- FeTiO4 in I-4m2: HSE sizes of the largest moments within atomic spheres (Fe) 3.76 μB